{"formula": "NaYS2", "sg": "R-3m, no. 166", "case": "neutral sodium antisite on the yttrium site, 28-atom supercell", "xc": "r2SCAN", "remark": "doubtful: the moment doesn't fit the electron count, so bands are partly filled on this k-mesh", "total magnetic moment per cell [μ_B]": 1.537, "maximum local spin moment [μ_B]": 0.111}